First-principles data

[MACE-MPA-0 (machine-learned potential)] hcp Ni, (0001) surface plane, film thickness 10.0 Å: surface energy = 2.56 J/m² [measured: Ni (Fm-3m): mean surface energy 1.86 J/m²]